Computed values

Crystal	Symmetry	Case	Method	Result
Os4Ga	I4/m	-	DFT-PBEsol	volume 14.0 Å³/atom
LaCu2Zn4	I4/mmm	-	r²SCAN+D3(BJ)+SOC	volume 15.7 Å³/atom
ordered Sc0.875Al0.125N	P2/m	C on the N site (C_N) (site 3 of 4), substituted fraction x = 1/16	DFT-PBEsol	substitution energy 4.11 eV
InSe	-	(001) film, approx. thickness 9 Å, Al instead of the outermost In	DFT-PBEsol	density of states within about 0.2 eV of the Fermi level 0.504 states/eV per atom
Rb2PdI2Br4	I4/mmm	Cl substituting for Br, 1 in 16	DFT-r2SCAN	substitution energy -0.24 eV
Sb2S3	P-1	Si on the Sb site (Si_Sb) (site 3 of 4), substituted fraction x = 1/16	r²SCAN+D3(BJ)	net spin moment of the cell 1 μB; largest spin moment on one atom 0.252 μB
ordered LiBr0.5I0.5(010) slab	Cm	10.8 Å thick layer	DFT (LDA)	ionization energy 6.62 eV
K2NiF4-type K2ZnF4	-	S on the F site (S_F) (6-fold site), substituted fraction x = 1/20	DFT-PBEsol	substitution energy 5.62 eV